DFT results

1. amorphous SiO2 with 4.1 Si-CH3 per nm², C atom (in C5H8O2; bonded to H and 2 C, and to C of the surface) of reacted acetylacetone (enol) (turned into C6H11O2 (with CH3 from the slab, on Si)), coverage 0.69 per nm²: PBEsol ΔSCF on r2SCAN+rVV10 geometries (remark: not checked against measurements; one small patch, and a learned potential made the glass; other products may be lower) ΔBE(C 1s) vs. C bonded to H and 2 C in Hacac(g) -0.61 eV
2. gas-phase reaction Ru(chd)(CO)2 + Si(NH2)(OSiH3)3 → RuH(NHSi(OSiH3)3)(chd)(CO)2, second reactant: a molecular model of an amino group on oxide; surface modeled: silicon oxynitride; chd: 1,3-cyclohexadiene: PW6B95-D3(BJ)//ωB97X-D3(BJ) (remark: not checked against measurements; the pair has a much lower bound form, so the molecule may stay on the site instead; a species has a lower, rearranged form; the path may end in a higher isomer of the product) ΔH_rxn at 298 K -0.6 kJ/mol
3. amorphous HfO2 with 6.7 OH per nm², HfCl4 adsorbed on a full inhibitor layer of methanesulfonic acid (bound by MeSO3H + OH* → CH3SO3* + H2O; 4.2 per nm²), less one molecule per cell,, 1.19 nm² cell: transition-state theory on rev-vdW-DF2//r2SCAN+rVV10 (remark: not checked against measurements; one patch of a glass that a learned potential made; the reference layer relaxed to a lower form; with estimated vibrations) activation energy of non-dissociative desorption at 250 °C (Arrhenius) 0.91 eV, log10 of the molecular desorption rate constant in s⁻¹ at 150 °C 6.7, log10 of the molecular desorption rate constant in s⁻¹ at 250 °C 8.8, log10 of the molecular desorption rate constant in s⁻¹ at 350 °C 10.2
4. conversion of the ring substituent C(C)(CH3) to C(C)(CH2) in adsorbed cyclo[C(C(C)(CH3))CHCHC(CH2)CHCH] by O*, with formation of OH*, on Ru(0001): optB88-vdW//rev-vdW-DF2 (remark: not checked against measurements) energy of reaction with all species adsorbed separately 0.81 eV
5. underdense amorphous InGaZnO4 of density 5.24 g/cm³, O atom (bonded to 1 In, 1 Ga and 1 Zn at 1.83 to 2.07 Å), defect-free, quenched sample 7: r2SCAN with semicore states (remark: such values missed their lab check; a learned potential made the glass) ¹⁷O quadrupole coupling constant (C_Q) 5.80 MHz
6. non-crystalline In-Ga oxide of metal composition In:Ga = 2:1, Ga atom (with a share of the trapped electrons; neighbours O at 1.84, 1.90 and 1.96 Å; nearest metal In at 2.68 Å; 4.01 Å from the defect) at interstitial H (charge -1; as a hydroxyl; nearest metals In at 2.5 Å, Ga at 2.5 Å, In at 2.6 Å, In at 2.6 Å and In at 2.9 Å): DFT-r2SCAN (remark: a learned potential made the glass; it may ionize in a larger cell; metals trap two of the electrons, and in HSE06 such forms are almost never as stable as charge +1; includes a lasting rearrangement of the glass) number of s electrons gained within the atom's sphere on introducing the defect 0.12
7. a-Al2O3 (7.2 OH/nm²), inhibitor layer of imidazole (bound by imidazole → imidazole*), 1.11 nm² cell: optB88-vdW//r2SCAN+rVV10 (remark: r2SCAN+rVV10 missed its lab check on layers' densities and losses; one more molecule would fit; one patch of a glass that a learned potential made; the slab has a lower form) reaction energy per additional molecule on increasing the coverage from 0.9 to 1.8 nm⁻² -1.01 eV, reaction energy per additional molecule on increasing the coverage from 1.8 to 2.7 nm⁻² -0.64 eV
8. CH3 adsorbed on Mo(110): r2SCAN+rVV10//rev-vdW-DF2 (remark: the same calculation in rev-vdW-DF2 missed its lab check) adsorption energy (negative values indicate binding) -2.65 eV, formation energy with CH4(g) and H2(g) as reference states -0.30 eV
9. Si-I: PBEsol (partly with r2SCAN force constants) + Boltzmann transport (3- and 4-phonon and isotope scattering) (remark: only informally compared with measurements) lattice thermal conductivity (LTC) at T = 200 K 237 W m⁻¹ K⁻¹, lattice thermal conductivity (LTC) at room temperature 131 W m⁻¹ K⁻¹, lattice thermal conductivity (LTC) at T = 400 K 90.0 W m⁻¹ K⁻¹, lattice thermal conductivity (LTC) at T = 600 K 54.5 W m⁻¹ K⁻¹ [experimental value: thermal conductivity = 150 W/(m K) (bulk)]
10. the gas-phase dissociation AlCl2(OiPr) → AlCl2 + OiPr: r2SCAN-D4//ωB97X-D3(BJ) (remark: not checked against measurements) bond dissociation energy at 0 K 4.62 eV
11. gaseous bis(cyclopentadienyl)dimethylzirconium (ZrCp2Me2), Zr atom (bonded to 12 C), isolated molecule: HSE06 ΔSCF on r2SCAN+rVV10 geometries (remark: its lab check passed, but lacked some of these elements; less sure for a transition metal in a compound) Zr 3d5/2 chemical shift referenced to the zirconium atom bonded to 4 Cl in the free ZrCl4 molecule -3.76 eV
12. YAl3N4 (No. 8), Zn substitutional on Y, an ordered alloy: r2SCAN with HSE06 band edges (remark: the host's gap may be too narrow; this method missed its lab check) charge-state transition level (+/0) referenced to the VBM 0.76 eV, charge-state transition level (+/0) under the CBM 2.95 eV, charge-state transition level (0/-) referenced to the VBM 1.39 eV, charge-state transition level (0/-) under the CBM 2.32 eV
13. the reaction Ir(CO)3* → Ir(CO)2* + CO* on Ir(211): rev-vdW-DF2 (remark: this method puts whole depositions too far uphill) energy of reaction with all species adsorbed separately -0.67 eV
14. gaseous TeH(OEt): PBE0-D3(BJ) Te-H bond distance, center to ligand 1.669 angstrom, Te-O bond distance, center to ligand 1.955 angstrom, IAO partial charge of the central Te atom 0.45 e, Bader partial charge on the Te centre 0.78 e
15. Co substituting for Si at the Σ11 (113)[1-10] symmetric tilt grain boundary in fluorite CoSi2, 1.07 solute atoms per nm²: LDA + Landauer transport (remark: the same calculation in r2SCAN missed its lab check on pure metals' clean boundaries; what a magnetic solute adds depends strongly on the functional; the functionals differ on the solute's moment; may not be converged; its magnetic state is unsure) solute-induced increase in specific grain boundary resistance -0.24 fΩ m², areal resistance 1.62 fΩ m², mean reflection coefficient for electrons 56.8 %, areal Landauer conductance 0.3515 ×10¹⁵ S/m²
16. a-InGaZnO (In:Ga:Zn = 3:1:1), O atom (bonded to 4 In; 3.93 Å from the defect) at interstitial H (charge -1; as H on metal; nearest metals In at 1.8 Å, In at 2.2 Å, Ga at 2.9 Å, In at 3.0 Å and Zn at 3.7 Å): DFT-r2SCAN (remark: not checked against measurements; a learned potential made the glass; usually not the lowest form at this charge; includes a lasting rearrangement of the glass; without the cell's charged background, about 0.2 eV higher per unit of positive charge; with the core hole its sign may differ) O 1s XPS binding energy shift (initial-state approximation) referenced to the mean of all O sites in the defect-free film 0.07 eV, O 1s binding energy shift without final-state effects, relative to the same atom in the absence of the defect 0.10 eV
17. H* on Rh(111) with 7.9 pre-adsorbed CO* per nm², 1.01 nm² cell: rev-vdW-DF2 smallest bond length between H of the adsorbate and Rh of the surface 1.83 angstrom
18. the gas-phase reaction OsCp2 + NH3 → OsCp(NH2) + CpH: CCSD(T)//PBE0-D3(BJ) (remark: not checked against measurements) enthalpy of reaction at 298 K 294.8 kJ/mol
19. Ge (No. 227), under a constant hydrostatic pressure of 4 GPa, in tension along [111], other stresses relaxed, stress and strain counted from the hydrostatic state: RPBE (remark: not checked against measurements) theoretical tensile strength, taken at the first true-stress peak 14.7 GPa, engineering tensile strain at peak stress 20 %
20. isolated Ir adatom on the bare GaN(10-10) surface: rev-vdW-DF2 (remark: the same calculation in r2SCAN+rVV10 missed its lab check on metal adatoms) energy change on adsorbing an isolated atom on the surface (negative if bound) -3.960 eV
21. gaseous LaCl3(C2H4), name: trichloro(ethylene)lanthanum: ωB97M-V without VV10//ωB97X-D3(BJ) (remark: not checked against measurements) static isotropic electronic polarizability α_iso 16.7 Å^3
22. the gas-phase reaction CH3OH → CH2OH + H: optB88-vdW//PBE0-D3(BJ) (remark: not checked against measurements) enthalpy of reaction at 298 K 390.5 kJ/mol
23. amorphous Si3N4 with 4.3 NH2 and 4.3 NH per nm², B atom (in B2H6; bonded to 4 H) of reacted B2H6 (rearranged), coverage 0.86 per nm²: HSE06 ΔSCF on r2SCAN+rVV10 geometries (remark: its lab check passed, but had no case like this; one small patch, and a learned potential made the glass; the surface is metastable, as it has a lower form; other products may be lower) B 1s binding energy (referenced to the vacuum level of the adsorbate-free surface, calibrated to one measured line) 192.17 eV
24. wurtzite AlN, N antisite on the Al site, charge +3, spin 1/2, about Cs symmetry, nucleus: Al with 4 N at 1.88 to 1.90 Å, 4.6 Å from the atom with the most spin, mean of 2 alike: DFT-HSE06 (remark: the isotropic part lacks core polarization) ²⁷Al principal hyperfine constant Aii (smallest in magnitude) 4.17 MHz, intermediate-magnitude principal value of the ²⁷Al hyperfine tensor 4.18 MHz, aluminum-27 A-tensor principal value with the largest magnitude 7.75 MHz
25. bare β-Ga2O3(010), reaction MoO2Cl2 → MoO2Cl* + Cl* (dissociative adsorption), 1.37 nm² cell: r2SCAN+rVV10 (remark: this method missed its lab check on barriers; no saddle was found; the barrier from the intact adsorbed state is unknown) activation barrier relative to the start of the reaction pathway 0.00 eV
26. wurtzite BeO, Cu substitutional on Be, in the growth that favours it most, with chemical potentials relative to the elements of -0.47 eV for Cu and -4.85 eV for Be: r2SCAN with HSE06 band edges (remark: an unsure finite-size correction; not checked against measurements) E_form at the VBM (q = -3) 24.81 eV
27. ZB GaAs, Ga vacancy, charge 0, spin 3/2, about C3v symmetry, nucleus: As with 4 Ga at 2.45 to 2.47 Å, 4.02 Å from the atom with the most spin, mean of 3 alike: r2SCAN on HSE06 geometries (remark: the isotropic part lacks core polarization; in a test radical the isotropic part was over 25% off the all-electron value) isotropic hyperfine coupling to arsenic-75 12.9 MHz, ⁷⁵As anisotropic HFCC (A∥ − A_iso)/2 5.61 MHz
28. SiH3Cl(ads) → SiH2Cl(ads) + H(ads) on MoSi2(112) (tetragonal, Si termination, O precoverage 12.1 nm⁻²), 1.24 nm² cell: optB88-vdW//rev-vdW-DF2 (remark: the same calculation in rev-vdW-DF2 missed its lab check on clean surfaces' barriers; the layer has a lower arrangement that the search missed; the surface itself rearranges; may include a further rebuilding of the surface) saddle-point energy with respect to the gaseous reactant 0.74 eV
29. non-crystalline In-Ga oxide of metal composition In:Ga = 3:1, O atom (bonded to 4 In and 1 Ga; 3.43 Å from the defect) at interstitial H (charge +1; as a hydroxyl; nearest metals In at 2.6 Å, In at 2.7 Å, In at 2.8 Å, Ga at 2.9 Å and In at 3.5 Å): HSE06 on r2SCAN geometries (remark: such values missed their lab check; a learned potential made the glass) ¹⁷O quadrupole coupling constant (C_Q) 2.30 MHz
30. pair of scandium atoms replacing aluminum at the 180-degree domain wall on (10-10) in wurtzite AlN, the zigzag inversion boundary IDB*, charge 0, defect at (0.333, 0.667, 0) and (-0.667, -0.333, 0) of the non-polar parent's cell, one defect per 185 Å² of wall: PBEsol on r2SCAN+rVV10 geometries (remark: not checked against measurements) E_bind (defect–wall, positive when attractive) 0.083 eV, unsigned energy difference of the defect between the two domains 0.000 eV
31. loss of F⁻ from the loosely bound CH2FCHF⁻ complex to give CH2FCH in the gas phase, parent molecule: 1,2-difluoroethyl radical: ωB97M-V//ωB97X-D3(BJ) (remark: not checked against measurements; a ground state's spin is unsure) E_diss at 0 K 4.02 eV
32. amorphous Si40C44H60 (SiC:H, [H] = 42 at.%), reaction Si-CH3 + HCl → Si-Cl + CH4 of one molecule with one Si-CH3 bond, at one 1.89 Å bond picked as typical, with the attacked Si bonded to 4 C, and the leaving C to 3 H and 1 Si at angles of 111°, 111° and 112° to the bond, with the molecule beside it, before it reacts: r2SCAN+rVV10 (remark: the glass is a bond-switching model) net atomic charge on the attacked Si (Bader) 2.74 e, Bader charge q(C) of the leaving atom -0.72 e, Bader charge on the Cl atom of the molecule -0.31 e, partial charge (Bader) on the transferred H 0.31 e